Computed values

Crystal; Symmetry; System; Functional; Remark; Result
RbAgF3; I4/mcm; O substituting for F (site 2 of 2), 16.7% O; DFT-PBEsol; -; "unit cell dimension a 6.381 Å; unit cell dimension c 8.012 Å; mean dopant-site bond length (CN = 2) 1.970 Å; change in average atomic volume -0.493 %"
Hf₄O; R-3, No. 148; neutral O vacancy (site 2 of 2), O-rich limit, 30-atom supercell; DFT-PBEsol; -; defect formation energy 5.8 eV
Sr₃Gd₄O₉; R3, No. 146; neutral Gd vacancy (site 4 of 4), pure-element reservoirs, 32-atom supercell; MACE-MPA-0 (machine-learned potential); -; defect formation energy 10.4 eV
Sc₂CrF₈; C2/m, No. 12; (110) slab, 5.1 Å thick film; HISS; -; conduction band minimum below the vacuum level 2.4 eV
Mg₆Ag₅Sn; Immm, No. 71; In on the Sn site, on 1 of 4 sublattice sites; DFT-r2SCAN; -; "mean dopant-site bond length (CN = 14) 3.118 Å; change in average atomic volume -0.260 %"
BaH₂TeO₂F₄; Pmn2₁, No. 31; (100) slab, 4.1 Å thick film; r²SCAN+D3(BJ)-ATM; -; surface formation energy 0.3 J/m^2
In₃GaAlAs₃Sb₂; Cm, No. 8; -; DFT-PBEsol; -; volume 28 Å³ per atom
Rb₂MgMnF₆; P4/mmm, No. 123; neutral Mn interstitial, supercell of 30 atoms; MGGAC; not the ground state; "M_tot per cell 18.01 μ_B; largest local spin magnetic moment μ_spin 4.636 μ_B"
InAl₃As₄; I2₁2₁2₁, No. 24; -; PBEsol+D3(BJ); -; "calculated widest gap in the density of states around EF 1.350 eV; calculated gap between the highest occupied and lowest unoccupied levels 1.350 eV"
IrN₂; P2₁/c, No. 14; (010) slab, 9.8 Å thick film; TPSS; -; E_vac − EF 4.7 eV
HfTiV₁₀; C2/m, No. 12; -; PET-OMAD-S (machine-learned potential); -; volume 14 Å³ per atom
CaInF₆; Fm-3m, No. 225; (001) slab, 4.3 Å thick film; vdW-DF3-opt1; -; electronic density of states near the Fermi level (within about 0.2 eV) 2.543 states/eV per atom